Computed values

r²SCAN run on monoclinic Sr3Cu3(PO4)4 (P21/c) finished: magnetisation = 0.034 T
r2SCAN+rVV10 run on Ba2Ge2Se5 (Pnma) finished: mean Bader basin volume (Ba) = 27.5 Å³, mean Bader basin volume (Ge) = 18.1 Å³, mean Bader basin volume (Se) = 34.7 Å³
r2SCAN shifted to the HSE06 gap run on Sc4Ti3O12 (P-1) finished: onset of direct absorption at 1 per μm = 4.63 eV, calculated onset above band gap = 0.10 eV, onset of direct absorption at 10 per μm = 4.85 eV, direct absorption at 589 nm = 0.00 per μm, efficiency of an ideal solar cell 0.5 μm thick by direct absorption = 0.0 %
r²SCAN run on monoclinic Zr2ZnSi (P21/m) finished: mean Bader charge (Zr) = 1.39 e, mean Bader charge (Zn) = -1.17 e, mean Bader charge (Si) = -1.61 e
r²SCAN run on Sc5Co2In4 (Pbam) finished: volume = 19.7 Å³ per atom
r²SCAN run on orthorhombic La2Pd3Cu2 (Cmcm) finished: wavelength (dip in reflectance) = 480 nm, reflectance (dip in reflectance) = 45 %
r²SCAN run on tetragonal CrFeRh (I4mm) finished: interband ε2 (3 eV) = 20, interband ε2 (5 eV) = 8.2
r2SCAN+rVV10 run on trigonal CsLaSnBr6 (P312) finished: band centre from the valence band top (filled shells, Sn 5s) = -4.63 eV, electrons per atom (filled shells, Sn 5p) = 1.4, electrons per atom (filled shells, Br 4p) = 5.4, band centre from the valence band top (filled shells, Br 4p) = -1.99 eV
r2SCAN+rVV10 run on trigonal Sn3SeS2 (P-3m1) (remark: metallic, and in good metals electrons carry most of the heat) finished: bulk over shear modulus = 1.77, longitudinal sound speed = 4.32 km/s, transverse sound speed = 2.46 km/s, mean sound speed = 2.73 km/s, Debye temperature = 278 K, minimum lattice thermal conductivity = 0.60 W/(m K)
HSE run on cubic RbAg3Zn4F12 (Im-3) finished: calculated band gap = 3.84 eV
r²SCAN run on tetragonal GaAl4 (I4/mmm) finished: mean Bader charge (Ga) = -0.59 e, mean Bader charge (Al) = 0.15 e
r²SCAN run on rhombohedral HfAu4Al2 (R-3m) finished: width of hyperbolic range = 0.00 eV, mean interband ε2 from 800 to 2500 nm = 44